Simulation summary

We ran GGA-PBE on TiMg2SiO6 (R3, #146) and found that its electron effective mass m* is 2.13 m_0.